Computed values

With r²SCAN, we obtain for SnGe2N4 in P21/m a static dielectric constant κ of 11.2.
Calculations on ordered ZnTe0.25Se0.75 in P-43m with GGA-PBEsol (remark: doubtful) yield a static dielectric constant κ of 11.0.
With r2SCAN+D3(BJ)-ATM, we obtain for NbTaY2O8 in C2 a static dielectric constant κ of 18.9.
Calculations on PtTiSi in F-43m with GGA-PBE (remark: doubtful) yield a static dielectric constant κ of 23.5.
Calculations on Ge3Sn2SiN8 in Pm with GGA-PBEsol yield a static dielectric constant κ of 12.4.
With GGA-PBEsol, we obtain for In2C3N6 in R-3c a static dielectric constant κ of 9.5.
With GGA-PBEsol, we obtain for Re2AuAgO8 in I-4 (remark: doubtful) a static dielectric constant κ of 12.0.
Calculations on ordered AlP0.25As0.75 in Amm2 with GGA-PBEsol (remark: doubtful) yield a static dielectric constant κ of 11.3.